Computed values

According to r²SCAN, TiV₂N (P4/nmm, #129) has a mean net atomic charge of Ti from Bader analysis of 1.65 e, a mean net atomic charge of V from Bader analysis of 0.10 e and a mean net atomic charge of N from Bader analysis of -1.85 e.
According to r²SCAN, NbMoRh₆ (P4/mmm, #123) has a mean net atomic charge of Nb from Bader analysis of 1.49 e, a mean net atomic charge of Mo from Bader analysis of 1.04 e and a mean net atomic charge of Rh from Bader analysis of -0.42 e.
According to r²SCAN, Hf₂Co₃Si₅ (Cmc2₁, #36) has a mean net atomic charge of Hf from Bader analysis of 1.65 e, a mean net atomic charge of Co from Bader analysis of -1.09 e and a mean net atomic charge of Si from Bader analysis of -0.01 e.
According to r²SCAN, Hf3TiCr8 (P3m1) has a mean net atomic charge of Hf from Bader analysis of 1.22 e, a mean net atomic charge of Ti from Bader analysis of 1.25 e and a mean net atomic charge of Cr from Bader analysis of -0.62 e.
According to r²SCAN, Ba₃Ir₂NbO₉ (P6₃/mmc, #194) has a mean net atomic charge of Ba from Bader analysis of 1.61 e, a mean net atomic charge of Ir from Bader analysis of 1.57 e, a mean net atomic charge of Nb from Bader analysis of 2.77 e and a mean net atomic charge of O from Bader analysis of -1.20 e.
According to r²SCAN, CaFe₃Si₂ (P6₃/mmc, #194) has a mean net atomic charge of Ca from Bader analysis of 1.40 e, a mean net atomic charge of Fe from Bader analysis of -0.12 e and a mean net atomic charge of Si from Bader analysis of -0.52 e.
At the r²SCAN level, BiInF₄ (I4₁/amd, #141) shows a mean net atomic charge of Bi from Bader analysis of 2.26 e, a mean net atomic charge of In from Bader analysis of 0.97 e and a mean net atomic charge of F from Bader analysis of -0.81 e.
According to r²SCAN, Y₈NiSe₄S₃ (R3̄m, #166) has a mean net atomic charge of Y from Bader analysis of 1.71 e, a mean net atomic charge of Ni from Bader analysis of -2.45 e, a mean net atomic charge of Se from Bader analysis of -1.54 e and a mean net atomic charge of S from Bader analysis of -1.69 e.